DFT results

compound	symmetry	case	method	result
trigonal Ga3N2P	P31m, trigonal	O_N (site 2 of 2), substituted fraction x = 1/12	r2SCAN meta-GGA	a 5.919 Å; unit-cell edge length c 5.636 Å; ⟨dNN⟩ (dopant site, 4-fold coordination) 2.061 Å; ΔV_atom/V_atom 1.349 %
Y2BiO2	I4/mmm	Ge substituting for Bi, 1 in 5	r2SCAN meta-GGA	a 3.842 Å; unit-cell edge length c 13.54 Å; ⟨dNN⟩ (dopant site, 20-fold coordination) 3.725 Å; ΔV_atom/V_atom -1.018 %